## baddeleyite-type HfO2, Ru at an interstitial site (Ru_i), charge +1, spin 1/2, about Ci symmetry, nucleus: Ru with 4 O at 2.06 to 2.07 Å and 2 Hf at 2.52 Å, part of the defect and with the most spin
PBEsol on HSE06 geometries results
remark: not checked against measurements
¹⁰¹Ru quadrupole coupling constant C_Q: 159 MHz